Compound  Space group  System  Functional  Remark  Surface energy [J/m2]
As$_4$Cd$_2$GeSn (100) surface  I$\bar{4}$2m  14.7 Å film  r²SCAN+D3(BJ)-ATM  doubtful: it includes the strain energy of another functional's geometry  0.78
HgO$_2$Rb$_2$ (110) surface  I4/mmm  11.6 Å film  DFT (PBEsol)  -  0.16
AuPd$_2$Y$_2$ (100) surface  P4/mbm  7.4 Å film  DFT-LDA  doubtful: it includes the strain energy of another functional's geometry  1.54
GaRu$_2$W (110) surface  P4/mmm  6.3 Å film  r²SCAN+SOC  -  2.38
Ca$_4$InZn$_3$ (100) surface  I4/mmm  10.4 Å film  PET-OMat-S (machine-learned potential)  -  0.55
RhTa (100) surface  Pmma  13.6 Å film  DFT (PBEsol)  -  2.50
Au$_3$Ge$_2$Sn$_2$ (001) surface  C2/m  18.7 Å film  PET-OMat-S (machine-learned potential)  -  0.67
La$_2$PtSi$_2$ (010) surface  C2/m  8.6 Å film  HSE06 hybrid DFT  doubtful: it includes the strain energy of another functional's geometry  1.35
Sr6PtBi2  P-62m  (10-10) surface, 7.6 Å film  PET-OMat-S (machine-learned potential)  -  0.36
Ga5PAs4  I-4m2  (100) surface, 7.9 Å film  DFT (PBEsol)  -  0.71
InAlPSb  R3m  (11-20) surface, 10.5 Å film  DFT (PBEsol)  -  0.33
Cu$_2$MgSe$_2$ (11$\bar{2}$0) surface  R$\bar{3}$m  11.7 Å film  MACE-MPA-0 (machine-learned potential)  -  0.40
InScSr (100) surface  P4/nmm  9.8 Å film  HSE06 hybrid DFT  doubtful: it includes the strain energy of another functional's geometry  0.91
MgZn2S2Te  Imm2  (010) surface, 10.2 Å film  SevenNet-l3i5 (machine-learned potential)  -  0.37
Al$_2$Sc$_3$Zn$_4$ (010) surface  C2/m  6.5 Å film  r2SCAN meta-GGA  -  1.57
InLaPdPt (11$\bar{2}$0) surface  P$\bar{6}$m2  6.9 Å film  r²SCAN+SOC  doubtful: it includes the strain energy of another functional's geometry  1.12
Cd2Zn3Se5  R3m  (11-20) surface, 4.1 Å film  HSE06 hybrid DFT  -  0.24
Au$_2$MgSc$_3$ (110) surface  P4/mmm  9.7 Å film  MS-B86bl  doubtful: it includes the strain energy of another functional's geometry  1.14
AlGaNSb (010) surface  Cc  3.7 Å film  MACE-MPA-0 (machine-learned potential)  -  0.23
Ga$_2$NTi$_3$ (001) surface  P4$_1$32  8.5 Å film  r²SCAN+rVV10  doubtful: it includes the strain energy of another functional's geometry  2.42
scheelite HoO$_4$V (001) surface  -  5.5 Å film  PET-OMat-S (machine-learned potential)  -  0.62
Pt$_3$Rh (10$\bar{1}$0) surface  R$\bar{3}$m  7.9 Å film  HSE06 hybrid DFT  doubtful: it includes the strain energy of another functional's geometry  2.00
Mg3Ni2In2  R-3m  (11-20) surface, 11.2 Å film  DFT (PBEsol)  -  1.08
GeSe$_2$Te$_3$Y$_6$ (010) surface  C2/m  18.6 Å film  r²SCAN+SOC  doubtful: it includes the strain energy of another functional's geometry  0.82
AsPSc$_2$ (11$\bar{2}$0) surface  R$\bar{3}$m  3.8 Å film  DFT (PBEsol)  -  1.37
RuSn  Pm-3m  (110) surface, 4.5 Å film  vdW-DF3-opt1  doubtful: it includes the strain energy of another functional's geometry  1.45
Mn2PAs  Pmn21  (100) surface, 9.7 Å film  DFT (PBEsol)  -  1.92
CoCrV$_4$ (110) surface  P4/mmm  8.2 Å film  DFT-LDA  doubtful: it includes the strain energy of another functional's geometry  3.10
GaZnZr$_4$ (101) surface  P4/mcc  8.2 Å film  r2SCAN meta-GGA  -  1.73
Ca2Cu2Ga  C2/c  (010) surface, 8.3 Å film  HSEsol  doubtful: it includes the strain energy of another functional's geometry  0.93
Ni$_6$Sc$_2$Si (100) surface  C2/m  8.3 Å film  BEEF-vdW  doubtful: it includes the strain energy of another functional's geometry  1.90
α-Na$_3$S$_4$Sb (001) surface  -  10.8 Å film  r2SCAN meta-GGA  -  0.28